Simulation summary

Task: estimate the r²SCAN result for full-Heusler Pd2MnSn.
Answer: energy of formation -0.53 eV per atom

Task: estimate the the study of doping limits (r²SCAN, against HSE06's band edges) result for MgScGaO4 (R3m).
Answer: n-type doping limit below the conduction-band bottom 1.20 eV and p-type doping limit above the valence-band top 2.60 eV